Calculated properties

H-terminated Ge(110), neutral S atom on Ge's site, 1.36 nm² cell by HSE06-D3(BJ)//r2SCAN+rVV10 (remark: r2SCAN+rVV10 missed its lab check) → ΔE_seg (L6 → L4), <0 favourable 0.00 eV